Computed values

Task: estimate the DFT (r2SCAN) result for Ca2ScAg3 (space group P4/mmm).
Answer: lattice constant a 3.567 Å, lattice constant c 10.89 Å, density 5.375 g/cm³, mean distance to the nearest neighbour 3.052 Å and mean distance from Ca to its 14 nearest neighbours 3.374 Å

Task: estimate the DFT (PBEsol) result for CdAgRhH<sub>6</sub> (space group F-43m, cubic) (remark: without LO-TO splitting).
Answer: top optical phonon 1937 cm-1

Task: estimate the hybrid DFT (HSE06) result for Sc<sub>3</sub>InY<sub>2</sub>N<sub>6</sub> (space group Pmmm, orthorhombic).
Answer: calculated band gap 1.52 eV

Q: What does SevenNet-0 (machine-learned potential) give for cubic antiperovskite Sr3GeO (space group Pm-3m)?
A: The energy of formation is -1.44 eV/atom.

Task: estimate the DFT (PBEsol) result for KLiBe<sub>2</sub>P<sub>2</sub> (space group P-3m1, trigonal).
Answer: static permittivity 12.5

Q: What does DFT (PBEsol) give for Cd2Mg4S5Se (space group R3m)?
A: The static permittivity is 7.7.

Q: What does DFT (r2SCAN) give for orthorhombic GdScO<sub>3</sub>?
A: The lowest optical phonon at the zone centre (negative if imaginary) is 83.80 cm⁻¹.

Q: What does rev-vdW-DF2 give for LaB<sub>2</sub>C<sub>2</sub> (space group I4/mcm, tetragonal)?
A: The density of states within about 0.2 eV of the Fermi level is 0.166 states/eV per atom.

Task: estimate the rVV10 result for Ge<sub>3</sub>Sb<sub>2</sub>SeTe<sub>5</sub> (space group R3m, rhombohedral) (remark: without LO-TO splitting).
Answer: top optical phonon 184 cm-1

Q: What does GW (G0W0@r²SCAN) give for Sc2GaAl2N5 (space group R3m)?
A: The calculated band gap is 1.85 eV.

Q: What does r²SCAN+SOC give for Hf2ZnN (space group P63/mmc) (at 3 GPa)?
A: The volume is 15.2 Å³/atom.

Q: What does AM05 give for InTiGa2 (space group P4/mmm)?
A: The calculated band gap is 0.00 eV.

Task: estimate the HISS result for Cd4S3Se (space group Pmm2).
Answer: calculated band gap 2.27 eV

Task: estimate the DFT (LDA) result for GaAlSe<sub>2</sub> (space group Pnma, orthorhombic) (remark: doubtful: it includes the strain energy of another functional's geometry).
Answer: energy of formation -0.57 eV/atom

Q: What does G0W0+BSE give for SO<sub>3</sub> (space group P2<sub>1</sub>/c, monoclinic)?
A: The binding energy of the lowest direct exciton is 2.316 eV, the energy of the lowest bright exciton is 7.901 eV and the refractive index at 589 nm with excitons is 1.599.

Task: estimate the PBEsol+D3(BJ) result for MgCdHg<sub>3</sub>S<sub>5</sub> (space group R3m, rhombohedral) (under biaxial strain of -1.5% in the (10-10) plane).
Answer: volume 23.9 Å³/atom

Task: estimate the PET-MAD-S 1.6 (machine-learned potential) result for Pt<sub>2</sub>CuIn (space group Cmmm, orthorhombic).
Answer: energy of formation -0.36 eV/atom

Q: What does DFT (PBEsol) give for K<sub>2</sub>Na<sub>2</sub>SeTe (space group P4mm, tetragonal)?
A: The mean electron mass is 0.23 m_e.

Task: estimate the vdW-DF3-opt1 result for Ta<sub>3</sub>VW<sub>4</sub> (space group P4/mmm, tetragonal).
Answer: volume 16.0 Å³/atom

Task: estimate the DFT (PBEsol) result for Zr<sub>3</sub>Sc<sub>3</sub>Ru<sub>2</sub>Pd<sub>4</sub> (space group I4/mmm, tetragonal) (under biaxial strain of +1.6% in the (110) plane, other dimensions fixed) (remark: without LO-TO splitting).
Answer: top optical phonon 250 cm-1

Q: What does DFT (r2SCAN) give for Mg<sub>2</sub>VAs<sub>3</sub> (space group Cmc2<sub>1</sub>, orthorhombic) (remark: doubtful: the gap is so narrow that the bands may be inverted)?
A: The hole mass (harmonic mean over directions) is 0.543 m_e.

Q: What does DFT (PBEsol) give for Rb<sub>2</sub>Cs<sub>2</sub>OBr<sub>2</sub> (space group I4/mmm, tetragonal) (remark: doubtful)?
A: The hole mass (harmonic mean over directions) is 0.878 m_e.

Q: What does DFT (LDA) give for W<sub>2</sub>AlC (space group P6<sub>3</sub>/mmc, hexagonal) (lattice parameters set to Ti<sub>2</sub>AlC values)?
A: The density of states within about 0.2 eV of the Fermi level is 0.601 states/eV per atom.

Q: What does hybrid DFT (HSE06) give for In<sub>2</sub>Se (space group P-3m1, trigonal) (under biaxial strain of -1.5% in the (11-20) plane) (remark: without LO-TO splitting)?
A: The top optical phonon is 122 cm-1.

Q: What does HSE12s give for CuAl<sub>3</sub> (space group Pm-3n, cubic)?
A: The density of states within about 0.2 eV of the Fermi level is 0.356 states/eV per atom.

Task: estimate the vdW-DF-cx result for Rh2CdHg3 (space group Cmmm).
Answer: density of states within about 0.2 eV of the Fermi level 0.384 states/eV per atom

Q: What does revTPSS give for V5WN6 (space group P-62m) (remark: doubtful: it includes the strain energy of another functional's geometry)?
A: The energy of formation is -1.12 eV/atom.

Task: estimate the r²SCAN+SOC result for TiHfSb (space group I4mm, tetragonal).
Answer: density of states within about 0.2 eV of the Fermi level 0.972 states/eV per atom and mean Fermi velocity 2.219 10⁵ m/s

Q: What does DFT (r2SCAN) give for NaCl-type ScS?
A: The lattice constant a is 5.217 Å, the density is 3.603 g/cm³, the mean distance to the nearest neighbour is 2.608 Å and the mean distance from Sc to its 6 nearest neighbours is 2.608 Å.
Experimentally, ScS (Fm-3m) has a = 5.165 Å (NaCl type) and a density of 3.66 g/cm³ (x-ray).

Q: What does DFT (PBEsol) give for CaCd<sub>2</sub>Zn<sub>2</sub>Te<sub>5</sub> (space group R3m, rhombohedral) ([0001] axis strained uniaxially by -1.5%)?
A: The volume is 32.8 Å³/atom.

Q: What does OFR2 give for ZrHfS<sub>3</sub>Te (space group P3m1, trigonal) (under biaxial strain of -0.5% in the (0001) plane)?
A: The calculated band gap is 0.00 eV.

Task: estimate the DFT (r2SCAN) result for Sn<sub>2</sub>SiGeO<sub>8</sub> (space group I-4m2, tetragonal).
Answer: energy of formation -1.99 eV/atom